## the reaction MoF2* + H* → MoF* + HF* on Si-terminated tetragonal MoSi2(112)
harmonic transition-state theory on optB88-vdW//rev-vdW-DF2 results
remark: the same calculation in rev-vdW-DF2 missed its lab check on barriers; the surface itself rearranges
200 °C forward rate constant per site at unit coverages, log10(k/s⁻¹): 6.0
300 °C forward rate constant per site at unit coverages, log10(k/s⁻¹): 7.3
400 °C forward rate constant per site at unit coverages, log10(k/s⁻¹): 8.2
log10(k_rev/s⁻¹) at 300 °C, per site at unit coverages: 6.1

## elementary step NH3* + F* → NH2* + HF* on Rh(211)
harmonic transition-state theory on rev-vdW-DF2 results
remark: this method missed its lab check on barriers; a lower minimum lies just before the saddle
200 °C forward rate constant per site at unit coverages, log10(k/s⁻¹): 5.3
300 °C forward rate constant per site at unit coverages, log10(k/s⁻¹): 6.4
400 °C forward rate constant per site at unit coverages, log10(k/s⁻¹): 7.2

## H2O* + O* → 2 OH* on the Ru(0001) surface
harmonic transition-state theory on RPBE//rev-vdW-DF2 results
200 °C forward rate constant per site at unit coverages, log10(k/s⁻¹): 6.9
300 °C forward rate constant per site at unit coverages, log10(k/s⁻¹): 7.7
400 °C forward rate constant per site at unit coverages, log10(k/s⁻¹): 8.3
log10(k_rev/s⁻¹) at 300 °C, per site at unit coverages: 11.7

## elementary step BH3* + F* → BH2* + HF* on Mo(110)
harmonic transition-state theory on r2SCAN+rVV10//rev-vdW-DF2 results
remark: the same calculation in rev-vdW-DF2 missed its lab check on barriers
200 °C forward rate constant per site at unit coverages, log10(k/s⁻¹): -4.5
300 °C forward rate constant per site at unit coverages, log10(k/s⁻¹): -1.2
400 °C forward rate constant per site at unit coverages, log10(k/s⁻¹): 1.1
log10(k_rev/s⁻¹) at 300 °C, per site at unit coverages: 10.6

## reaction AlH2* + CuI* → AlH2I* + Cu* on Cu(111)
harmonic transition-state theory on r2SCAN+rVV10//rev-vdW-DF2 results
remark: the same calculation in rev-vdW-DF2 missed its lab check on barriers; close to its periodic image, so may depend on the cell's size; a lower minimum lies just before the saddle
200 °C forward rate constant per site at unit coverages, log10(k/s⁻¹): 12.2
300 °C forward rate constant per site at unit coverages, log10(k/s⁻¹): 12.4
400 °C forward rate constant per site at unit coverages, log10(k/s⁻¹): 12.5

## the reaction CH3OH* → CH3O* + H* on Si-terminated C54-TiSi2(111)
harmonic transition-state theory on optB88-vdW//rev-vdW-DF2 results
remark: the same calculation in rev-vdW-DF2 missed its lab check on barriers
log10 of the forward rate constant in s⁻¹ at 200 °C: 10.0
log10 of the forward rate constant in s⁻¹ at 300 °C: 10.5
log10 of the forward rate constant in s⁻¹ at 400 °C: 10.9
log10(k_rev/s⁻¹) at 300 °C, per site at unit coverages: 2.7
log10 of the reactive sticking coefficient at 300 °C: -1.9

## the reaction Ir(cyclo[CCHCHCHCH])* → Ir* + cyclo[CCHCHCHCH]* on Ir(111)
harmonic transition-state theory on optB88-vdW//rev-vdW-DF2 results
remark: the same calculation in rev-vdW-DF2 missed its lab check on barriers
log10 of the forward rate constant in s⁻¹ at 200 °C: 3.9
log10 of the forward rate constant in s⁻¹ at 300 °C: 5.5
log10 of the forward rate constant in s⁻¹ at 400 °C: 6.7
log10(k_rev/s⁻¹) at 300 °C, per site at unit coverages: 10.4

## CH3CH2CH3* → CH3CH2CH2* + H* on Co/Si-terminated CoSi(100)
harmonic transition-state theory on optB88-vdW//rev-vdW-DF2 results
remark: the same calculation in rev-vdW-DF2 missed its lab check on barriers
log10 of the forward rate constant in s⁻¹ at 200 °C: 4.2
log10 of the forward rate constant in s⁻¹ at 300 °C: 5.5
log10 of the forward rate constant in s⁻¹ at 400 °C: 6.4
log10(k_rev/s⁻¹) at 300 °C, per site at unit coverages: 8.0
log10 of the reactive sticking coefficient at 300 °C: -5.1